First-principles data

| formula | case | theory | remark | result |
|---|---|---|---|---|
| α-cristobalite SiO2(101) slab with 4.9 single Si–OH groups per square nanometer of surface | reaction O-AlMe(OiPr)* + N2O → O-Al(OMe)(OiPr)* + N2 (oxidant's insertion; following O-H* + AlMe2(OiPr) → O-AlMe(OiPr)* + CH4; the grafted Al is bonded to one O and one OH of the surface), slab area 1.63 nm² per cell | r2SCAN+rVV10 | - | Al-O distance at the transition state (a bond that the reaction forms) 1.87 Å; C-O distance at the transition state (a bond that the reaction forms) 2.20 Å; Al-C distance at the transition state (a bond that the reaction breaks) 2.08 Å; O-N distance at the transition state (a bond that the reaction breaks) 1.53 Å; lower bound on the transition state's imaginary frequency 734 cm-1 |
| CHCNH2 on η2-CuAl(001) with mixed Al/Cu termination (cell axes ordered b < c < a) | - | r2SCAN+rVV10//rev-vdW-DF2 | the same calculation in rev-vdW-DF2 missed its lab check on binding energies | harmonic free energy of adsorption at 10 Pa (200 °C) -1.26 eV; harmonic free energy of adsorption at 10 Pa (300 °C) -0.98 eV; harmonic free energy of adsorption at 10 Pa (400 °C) -0.70 eV |